DFT results

[DFT (PBEsol)] Mg2ScSbO6 [R3, rhombohedral]: elastic constant C13 = 101.8 GPa, elastic constant C33 = 266.7 GPa, elastic constant C44 = 97.10 GPa, VRH Poisson's ratio = 0.266, longitudinal acoustic velocity (polycrystalline average) = 7.851 km s⁻¹, shear sound speed (polycrystalline) = 4.430 km s⁻¹